Calculated properties

When a freestanding HfO2 membrane with (001) faces and 6 cation layers, derived from the polar oIII polymorph (Pca2_1) (polar axis ∥ c, NH3 coverage of 1 per 26 Å² cell on each face, face signs from as-cut P) is calculated with one-shot HSE06 on r²SCAN+rVV10 orbitals and geometries (remark: not checked against measurements), the bulk energy difference ΔE, parent phase minus monoclinic (P21/c) phase is 71.9 meV per cation.
When a free-standing (101) film of 8 cation layers cut from polar orthorhombic (Pca21) Hf0.5Zr0.5O2 (polar axis c, Hf and Zr in alternate planes, with 5 H2O taken up on each face per 37 Å² cell) is calculated with PBEsol on r²SCAN+rVV10 geometries (remark: not checked against measurements), the bulk energy difference ΔE, parent phase minus monoclinic (P21/c) phase is 55.2 meV per cation.